Calculated properties

ScNb3C4 (Cmmm)
functional: r²SCAN
formation energy per atom: -0.73 eV per atom

trigonal PrSiI (P-3m1)
functional: rev-vdW-DF2
formation energy per atom: -1.09 eV per atom